Task: estimate the DFT-PBEsol result for the band of the bend of OH bonded to Si (mixed with the Si-O stretch of OH bonded to Si; motion of the slab's own bonds; the higher in wavenumber of 2 such; one mode per cell) at the reacting site before the step O-H* + SiPh(OMe)3 → O-SiPh(OMe)2* + MeOH on a-SiO2 surface at a coverage of 4.1 OH/nm² (A_cell = 1.5 nm²) (remark: such values missed their lab check in r2SCAN+rVV10; one small patch, and a learned potential made the glass; less sure, as it couples to atoms that were held).
Answer: harmonic wavenumber 852 cm-1

Q: What does r²SCAN+rVV10 give for the band of the bend of SiH bonded to Ge and two Si (2 modes per cell) at the reacting site before the step Si2H6(g) → Si2H5* + H* (at two bonded surface atoms (bare Ge and bare Ge)) on (110)-oriented silicon with hydrogen surface termination outside the reaction site (A_cell = 1.3 nm²)?
A: The harmonic wavenumber (intensity-weighted mean) is 620 cm-1 and the harmonic wavenumber with D in place of H is 459 cm-1.